Computed values

| Crystal | Space group | System | Theory | Remark | Result |
|---|---|---|---|---|---|
| CdF$_{6}$Zr | R$\bar{3}$, #148 | - | HSE06+BSE | - | electron–hole binding energy of the lowest direct excitonic state 2.642 eV; energy of the lowest optically active exciton 6.493 eV; real part of the complex refractive index at 589 nm with excitonic effects 1.525 |
| FeMn$_{2}$Pd$_{2}$Pt | P4mm, #99 | +3% axial strain along [110] at fixed cross-section | r2SCAN | not the ground state | density of states within about 0.2 eV of the Fermi energy 0.485 states/eV per atom; near-E$_{F}$ spin polarization -53.06 %; highest spin magnetic moment among all atomic sites 4.168 Bohr magnetons; strain energy E$_{s}$ 7.881 meV per atom; σ$_{uniaxial}$ (tensile > 0) 5.154 GPa |
| O$_{4}$Rb$_{2}$U | Cmmm, #65 | - | SevenNet-l3i5 (machine-learned potential) | - | K$_{0}$ 32 GPa |
| HgSSeZn | P3m1, #156 | - | HSEsol | - | calculated energy band gap 1.16 eV |